DFT results

We ran rev-vdW-DF2 on an ordered monolayer of the thiol C12H23F3S (R-SH → RS* + H*, R = 12,12,12-trifluorododecyl, H* on a surface anion) on bare GaN(10-10) (remark: this kind of calculation missed its lab check) and found that its SAM packing density with the lowest energy per adsorbate (2.43 vs 3.04 vs 4.06) is 3.04 molecules/nm².
When subsurface interstitial Cl under the Ni-terminated δ-Ni2Si(100) surface (axes b < a < c, 1.9 Cl atoms/nm², most stable site 2.15 to 4.3 Å deep) is calculated with rev-vdW-DF2 (remark: a whole plane shifted sideways, so it may depend on the slab's size; metastable, as a structure with a displaced host atom lies over 1 eV lower), the maximum host-atom displacement is 0.97 Å and the deformation energy E_def of the host lattice is 4.99 eV.
We ran r2SCAN+rVV10 on the band of the Si-O stretch of OH bonded to Si (2 modes per cell) at the reacting site after the step O-MoCl4* + H2O → O-MoCl3(OH)* + HCl (earlier: MoCl5 binds at O-H and loses Cl as HCl) on Q³ α-cristobalite SiO2(101) surface (4.9 SiOH nm⁻²) (cell area 1.6 nm²) (remark: not checked against measurements; the product may have lower forms) and found that its absolute IR intensity A per cell (E-field perpendicular to the surface) is 42 km/mol.
When the Va_O–Lu_Hf complex in m-hafnia (O site with Hf coordination number 3 and average bond distance 2.08 Å, supercell moment 0 μB for charge -1, 1 μB for charge -2) is calculated with DD-r2SCAN (remark: the pair isn't bound at some charges; such values missed their lab check), the vertical photoionization energy for electron emission from charge state -2 is 1.35 eV.
When the etch step *Ru + *Br → RuBr(g) (the Ru is an adatom, and takes Br from the terrace) on Ru(10-10) with 1.1 Br per nm² on its terrace (0.92 nm² cell) is calculated with r2SCAN+rVV10 (remark: its electronic state is in doubt; r2SCAN+rVV10's magnetism here may be an artefact), the q_Bader(Br, reacting atom) at the TS is -0.45 e.
We ran LC-ωPBE-D3(BJ)/SMD//B3LYP-D4 on Si–N bond cleavage in SiF3-NHCH3 (a cluster model of SiCN) by HF together with H3O⁺ in aqueous solution (associative alternative to the most favorable pathway found, 1 M etchant as a preformed complex, 3 added explicit waters) (remark: this method missed its lab check; ωB97M-V's Si-N barriers are far below those from measured etch rates) and found that its Gibbs energy of activation at 25 °C taken as the largest increase from the reactants or any preceding minimum is 79.3 kJ/mol.
We ran PBEsol ΔSCF on r2SCAN geometries on the Sb_Ge–F_O complex in rutile germania [P4_2/mnm, #136] (charge 0, atom: O with 2 Ge at 1.82 to 1.86 Å and 1 Sb at 2.05 Å, 2.1 Å from the defect) (remark: such values missed their lab check) and found that its ΔBE(O 1s) vs. defect-free bulk is -0.57 eV.
We ran TASK on near-interface V_N, Si3N4 on the polar faces of GaN (GaN side of interface 2, the N-face (000-1) of GaN facing Si3N4, 6.0 Å in, 4 Ga neighbours) (remark: one site in one model; the same calculation in HSE06 missed its lab check) and found that its spacing of the (q/q−1) and (q+1/q) charge transition levels, U_eff = ε(q/q−1) − ε(q+1/q), at q = +2 is -0.14 eV, its spacing of the (q/q−1) and (q+1/q) charge transition levels, U_eff = ε(q/q−1) − ε(q+1/q), at q = +1 is 2.67 eV and its spacing of the (q/q−1) and (q+1/q) charge transition levels, U_eff = ε(q/q−1) − ε(q+1/q), at q = 0 is 0.07 eV.